First-principles data

Within HSE06, HgPbF4 [R-3m, No. 166] is found to have a calculated direct band gap of 4.25 eV. Within r2SCAN, Mg3As2 [R-3c] is found to have a calculated direct band gap of 1.39 eV. In experiments on Mg3As2 (cubic, Ia-3), the band gap is 2.6 eV. Cs2TlGaF6 [Fm-3m] was studied in HSE06, where its calculated direct band gap equals 6.63 eV. Within r2SCAN, MgLi2O2 [P-3m1, No. 164] is found to have a calculated direct band gap of 5.91 eV. LuOI (lutetium oxyiodide) [P4/nmm, No. 129] was studied in HSE06, where its calculated direct band gap equals 4.64 eV. LaTl2ICl4 [P4/mmm, No. 123] was studied in PBEsol, where its calculated direct band gap equals 2.49 eV. Bi2O2S (bismuth oxysulfide) [I4/mmm, No. 139] was studied in HSE06, where its calculated direct band gap equals 2.36 eV. SnMgSeBr2 [Cmcm, No. 63] was studied in HSE06, where its calculated direct band gap equals 3.16 eV.